Computed values

Task: estimate the PBEsol result for LaTiAl4 in P6/mmm.
Answer: average volume per atom 20 Å3/atom

Q: What does LDA give for a neutral W-site vacancy (site 1 of 2) in WC (tungsten carbide) in R3m (simulation box of 28 atoms)?
A: The average DOS within approximately ±0.4 eV of the Fermi level is 0.449 states/eV per atom.

Task: estimate the r²SCAN+SOC result for the (10-10) surface of HgZnS2 in P63mc (10.2 Å film) (remark: doubtful: it includes the strain energy of another functional's geometry).
Answer: surface energy γ 0.4 J/m2

Q: What does r2SCAN give for IrPtGeSi (100) in Pmn21 (5.4 Å thick film)?
A: The average DOS within approximately ±0.2 eV of the Fermi level is 0.416 states/eV per atom.

Task: estimate the PBE+D3(BJ) result for a 2D form of In3Se2S in Cm (1L).
Answer: energy of cleavage 0.3 J/m2

Task: estimate the PET-MAD-S 1.6 (machine-learned potential) result for Cd4Se2STe in Pmm2.
Answer: formation energy -0.7 eV/atom

Task: estimate the LDA result for monoclinic LaTaO4 (001) in P21/c (7.6 Å thick film).
Answer: IP 6.0 eV

Task: estimate the SevenNet-0+D3(BJ) (machine-learned potential) result for the (001) surface of Mg2ZnO3 (magnesium zinc oxide) in Immm (4.5 Å thick film).
Answer: surface energy γ 2.6 J/m2

Task: estimate the PBE result for Ca3MgF8 (calcium magnesium fluoride) in Pm-3m.
Answer: crystal density 3.140 g/cc, mean nearest-neighbor separation 2.280 Å, lattice constant a 5.393 Å, average distance from Ca to its 8 nearest neighbors 2.364 Å and average distance from Mg to its 8 nearest neighbors 2.252 Å

Task: estimate the LDA result for YSc2AlN4 (yttrium scandium aluminum nitride) in Pmmm.
Answer: lattice constant a 3.113 Å, b 4.559 Å, length of lattice vector c 6.248 Å, crystal density 4.903 g/cc, mean nearest-neighbor separation 2.157 Å and average distance from Al to its 6 nearest neighbors 2.148 Å

Q: What does PET-OMAD-S (machine-learned potential) give for intermetallic Au2In4AgSn3 in Amm2?
A: The max. Γ phonon freq. (computed cell) is 118.7 cm⁻¹.

Q: What does GLLB-SC give for a sheet of InGaSeTe in R3m (1 layer)?
A: The calculated lowest direct band-gap energy E_dir is 1.062 eV.

Task: estimate the PBEsol result for a thin (10-10)-oriented layer of TaNbC2 (tantalum niobium carbide) (around 8 angstroms thick, outermost carbon swapped out for germanium).
Answer: vacuum work function 5.1 eV

Task: estimate the PET-MAD-S 1.6 (machine-learned potential) result for the (110) surface of Li2CuGe in F-43m (6.4 Å film).
Answer: surface energy γ 1.0 J/m2

Task: estimate the rev-vdW-DF2 result for Janus PtSSe in P3m1 (remark: doubtful).
Answer: average DOS within approximately ±0.2 eV of the Fermi level 0.158 states/eV per atom

Q: What does PBEsol give for L12 Fe3Ga (111) in Pm-3m (8.3 Å thick film)?
A: The mean nearest-neighbor separation is 2.479 Å, the extent of the slab's atomic coordinates along the surface normal is 6.656 Å and the minimum atomic pair distance r_min is 2.457 Å.